{"formula": "Ga-doped polar orthorhombic ZrO₂ (Pca2₁) with Ga on 6.25% of cation sites and charge-compensating vacancies on 1.56% of O sites", "case": "(111) film, in-plane biaxial strain -1%, a single quasi-random Zr₃₀Ga₂O₆₃ configuration", "xc": "r²SCAN+rVV10", "remark": "the polar phase is strongly distorted", "mean Bader charge on Ga atoms [e]": 2.00, "mean Bader charge on Zr atoms [e]": 2.69, "mean Bader charge on O atoms [e]": -1.34}
{"formula": "planar-constrained hexagonal h-GaN with 25% of the cations replaced by In", "case": "relaxed lattice parameters and positions (zero stress), one Ga₃₆In₁₂N₄₈ SQS, no configurational averaging", "xc": "r²SCAN+rVV10", "mean Bader charge on Ga atoms [e]": 1.69, "mean Bader charge on In atoms [e]": 1.64, "mean Bader charge on N atoms [e]": -1.67}
{"formula": "Y-doped wurtzite GaN with Y on 4.17% of cation sites", "case": "relaxed lattice parameters and positions (zero stress), one Ga₄₆Y₂N₄₈ SQS, no configurational averaging", "xc": "r²SCAN+rVV10", "mean Bader charge on Ga atoms [e]": 1.66, "mean Bader charge on Y atoms [e]": 2.00, "mean Bader charge on N atoms [e]": -1.68}
{"formula": "wurtzite Ga0.75Sc0.25N with Al on 33.3% of the cation sites", "case": "stress-free, one quasi-random Ga20Al16Sc12N48 cell", "xc": "r²SCAN+rVV10", "mean Bader charge on Ga atoms [e]": 1.64, "mean Bader charge on Al atoms [e]": 2.49, "mean Bader charge on Sc atoms [e]": 1.89, "mean Bader charge on N atoms [e]": -1.99}
{"formula": "In-doped wurtzite GaN with In on 8.33% of cation sites", "case": "(0001) film, in-plane biaxial strain -3%, a single quasi-random Ga₄₄In₄N₄₈ configuration", "xc": "r²SCAN+rVV10", "mean Bader charge on Ga atoms [e]": 1.67, "mean Bader charge on In atoms [e]": 1.58, "mean Bader charge on N atoms [e]": -1.67}
{"formula": "rocksalt-structured GaN with 4.17% of its cation sites taken by Zn and 4.17% by Zr", "case": "relaxed lattice parameters and positions (zero stress), one Ga₄₄Zn₂Zr₂N₄₈ SQS, no configurational averaging", "xc": "r²SCAN+rVV10", "mean Bader charge on Ga atoms [e]": 1.75, "mean Bader charge on Zr atoms [e]": 2.41, "mean Bader charge on Zn atoms [e]": 1.21, "mean Bader charge on N atoms [e]": -1.76}
{"formula": "rock salt-type Ga₀.₇₅Sc₀.₂₅N:Lu (12.5% of cations)", "case": "relaxed lattice parameters and positions (zero stress), one Ga₃₀Sc₁₂Lu₆N₄₈ SQS, no configurational averaging", "xc": "r²SCAN+rVV10", "mean Bader charge on Ga atoms [e]": 1.68, "mean Bader charge on Sc atoms [e]": 1.92, "mean Bader charge on Lu atoms [e]": 1.97, "mean Bader charge on N atoms [e]": -1.78}
{"formula": "planar-constrained hexagonal h-GaN with 12.5% of the cations replaced by Sc", "case": "relaxed lattice parameters and positions (zero stress), one Ga₄₂Sc₆N₄₈ SQS, no configurational averaging", "xc": "r²SCAN+rVV10", "mean Bader charge on Ga atoms [e]": 1.70, "mean Bader charge on Sc atoms [e]": 1.90, "mean Bader charge on N atoms [e]": -1.72}
{"formula": "vacancy-compensated Ga-doped Hf₀.₅Zr₀.₅O₂ (monoclinic, P21/c) with 6.25% Ga on cation sites and 1.56% vacancies on O sites", "case": "epitaxial constraint: polar phase (001), biaxial strain +3%, orientation of lowest energy for this phase, 1 SQS, Hf₁₅Zr₁₅Ga₂O₆₃", "xc": "r²SCAN+rVV10", "mean Bader charge on Ga atoms [e]": 1.99, "mean Bader charge on Hf atoms [e]": 2.72, "mean Bader charge on Zr atoms [e]": 2.68, "mean Bader charge on O atoms [e]": -1.35}
{"formula": "zb-GaN:Ca,Zr with Ca on 4.17% and Zr on 4.17% of cation sites", "case": "relaxed lattice parameters and positions (zero stress), one Ga₄₄Ca₂Zr₂N₄₈ SQS, no configurational averaging", "xc": "r²SCAN+rVV10", "mean Bader charge on Ga atoms [e]": 1.64, "mean Bader charge on Zr atoms [e]": 2.29, "mean Bader charge on Ca atoms [e]": 1.43, "mean Bader charge on N atoms [e]": -1.66}
{"formula": "Lu-doped wurtzite GaN with Lu on 33.3% of cation sites", "case": "(0001) film, in-plane biaxial strain -2%, a single quasi-random Ga₃₂Lu₁₆N₄₈ configuration", "xc": "r²SCAN+rVV10", "mean Bader charge on Ga atoms [e]": 1.63, "mean Bader charge on Lu atoms [e]": 1.93, "mean Bader charge on N atoms [e]": -1.73}
{"formula": "rocksalt-structured GaN with 16.7% of its cation sites taken by Mg and 8.33% by Nb", "case": "relaxed lattice parameters and positions (zero stress), one Ga₃₆Mg₈Nb₄N₄₈ SQS, no configurational averaging", "xc": "r²SCAN+rVV10", "mean Bader charge on Ga atoms [e]": 1.73, "mean Bader charge on Nb atoms [e]": 2.47, "mean Bader charge on Mg atoms [e]": 1.72, "mean Bader charge on N atoms [e]": -1.79}